Computed values

At the hybrid DFT (HSE06) level, TiV2NbO8 (space group No. 10) (7.5 GPa) shows a calculated electronic band gap of 0.0 eV. According to hybrid DFT (HSE06), Ni2AlB2 (space group No. 65) has a calculated electronic band gap of 0.0 eV. At the HSE12 level, δ-Pd2Al3 shows a calculated electronic band gap of 0.0 eV. According to DFT (PBEsol), Cu9In2Ge (space group No. 139) (ordered, space group I4/mmm, 56% unlike pairs) has a calculated electronic band gap of 0.0 eV. According to AM05, AgAuNiSn (space group No. 156) (10 GPa) has a calculated electronic band gap of 0.0 eV. At the hybrid DFT (HSE06) level, Fr4ZnP2 (space group No. 166) (cell parameters taken from Fr4CdP2) shows a calculated electronic band gap of 0.8 eV. According to hybrid DFT (HSE06), SrCa3Pt2Pd (space group No. 166) (ordered, space group R-3m, 50% unlike pairs) has a calculated electronic band gap of 0.0 eV. According to DFT (PBEsol), Pb4CdTe5 (space group I4/mmm) has a calculated electronic band gap of 0.2 eV. At the DFT (r2SCAN) level, Sr3Sc2HfO9 (space group No. 164) shows a calculated electronic band gap of 0.0 eV. At the DD-RSH-CAM level, SiO2 (space group No. 141) (-0.5% uniaxial deformation along [100]) shows a calculated electronic band gap of 11.8 eV. When unstrained SiO2 (amorphous) is measured, the band gap is 8.9 eV (approximate). At the DFT (PBEsol) level, Ag3Al5 (space group No. 8) (ε_biax = +2% in the (001) plane) shows a calculated electronic band gap of 0.0 eV. According to GLLB-SC, A-type Y2O3 (space group P-3m1) (-1% uniaxial strain along [11-20]) has a calculated electronic band gap of 7.5 eV. When unstrained Y2O3 (Ia-3) is measured, the band gap is 5.6 eV (approximate).